We ran r2SCAN on Zr$_{12}$Zn$_3$In in P4/mmm, #123 (remark: metallic, and in good metals electrons carry most of the heat) and found that its bulk over shear modulus is 1.95, its longitudinal sound speed is 4.86 km/s, its transverse sound speed is 2.68 km/s, its mean sound speed is 2.99 km/s, its Debye temperature is 322 K and its minimum lattice thermal conductivity is 0.75 W/(m K).